First-principles data

| formula | case | method | remark | ΔBE(Zn 2p) relative to the Zn mean in the defect-free film [eV] |
|---|---|---|---|---|
| InGaZnO4 in the amorphous state | Zn atom (neighbours O at 1.86, 1.88 and 1.91 Å; nearest metal Zn at 2.74 Å; 2.52 Å from the defect) at an O vacancy (charge +2; the missing O was bonded to 1 In, 1 Ga and 2 Zn; nearest metals Zn at 1.9 Å, Ga at 2.1 Å, Zn at 2.5 Å, In at 3.0 Å and Ga at 3.1 Å) | HSE06 ΔSCF on r2SCAN geometries | not checked against measurements; a learned potential made the glass; without the cell's charged background, about 0.2 eV higher per unit of positive charge | 1.25 |